Simulation summary

formula, symmetry, functional, remark, electronic density of states near the Fermi level (within about 0.4 eV) [states/eV per atom], spin polarisation of the electronic states near the Fermi level [%], largest local magnetic moment (spin contribution) [μB]
Mn13Si3, Pm-3m, DFT-r2SCAN, doubtful, 0.583, 96.14, 3.634